Formula  Space group  Method  Result
K2LaSbTe4  #10  r2SCAN+rVV10  mean Bader basin volume (K) 22.7 Å³; mean Bader basin volume (La) 23.7 Å³; mean Bader basin volume (Sb) 25.9 Å³; mean Bader basin volume (Te) 50.0 Å³
CrFrK2O4  #121  r2SCAN+U  electron density of states mass 1.6 m_e; effective density of conduction states at 300 K 4.9e+19 per cm³; distance to the next conduction band of its spin 1.69 eV; distance to the conduction bottom of the other spin 0.86 eV; hole mass 4.8 m_e; hole density of states mass 6.1 m_e
B6Bi3O14  #1  r2SCAN shifted to the HSE06 gap  refractive index at 589 nm (at 42° from b) 1.17; refractive index at 589 nm (at 40° from a) 1.62; refractive index at 589 nm (at 9° from c) 1.93
ordered LiBr0.5Cl0.5  #156  DFT-r2SCAN  electrons per atom (filled shells, Br 4p) 5.7; band centre from the valence band top (filled shells, Br 4p) -0.88 eV; electrons per atom (filled shells, Cl 3p) 5.8; band centre from the valence band top (filled shells, Cl 3p) -1.62 eV
As  #164  r2SCAN+rVV10  nearest neighbours (As–As) 2.48 Å
LiPdAlF6  P-31c  DFT-r2SCAN  Neel temperature 26 K; mean field temperature 34 K; Curie Weiss temperature -30 K; magnon bandwidth 8.9 meV; fastest magnon speed 5.7 km/s; slowest magnon speed 4.5 km/s
BeBr3Cs  #12  r2SCAN+rVV10  energy above hull 0.0 meV/atom; cohesive energy 3.40 eV/atom; density 3.99 g/cm³
K(NH3)2Cl  C2/c  DFT-HSE06  calculated least direct gap 6.04 eV; calculated band gap with spin-orbit coupling 5.99 eV
Cr2N  I41/amd  DFT-r2SCAN  unscreened plasma energy of free electrons 2.93 eV; least unscreened plasma energy over polarisations 2.16 eV; lowest plasmon 8.51 eV; sunlight absorbed by an opaque piece 53 %; daylight through a 10 nm film 29 %; width of hyperbolic range 0.00 eV
Hf3ZrRu2  P4/mmm  DFT-r2SCAN  reflectance (450 nm) 52 %; reflectance (550 nm) 54 %; reflectance (633 nm) 57 %; reflectance (650 nm) 57 %
InIr4La2Sb3  #115  DFT-r2SCAN  volume 22 Å³ per atom
Ga2Mg6N  #225  DFT-r2SCAN  permittivity at 633 nm (ε1) -1.0; permittivity at 633 nm (ε2) 13
NbCuSi  Pnma  DFT-r2SCAN  unscreened plasma energy of free electrons 2.15 eV; least unscreened plasma energy over polarisations 1.96 eV; lowest plasmon 19.86 eV; sunlight absorbed by an opaque piece 47 %; daylight through a 10 nm film 23 %; width of hyperbolic range 0.00 eV
AlGa2Sc8  #71  DFT-r2SCAN  electrons per atom (filled shells, Sc 3d) 1.9; band centre from the Fermi level (filled shells, Sc 3d) -1.17 eV; electrons per atom (filled shells, Ga 4s) 1.3; band centre from the Fermi level (filled shells, Ga 4s) -6.58 eV; electrons per atom (filled shells, Ga 4p) 2.9; band centre from the Fermi level (filled shells, Ga 4p) -2.02 eV
Ag3S4U  #13  DFT-r2SCAN  mean Bader charge (Ag) 0.51 e; mean Bader charge (U) 2.14 e; mean Bader charge (S) -0.92 e
La2Pt5Zn5  #47  DFT-r2SCAN  colour CIELAB (L*) 80; colour CIELAB (a*) 0.00; colour CIELAB (b*) 12; colour CIELAB (C*) 12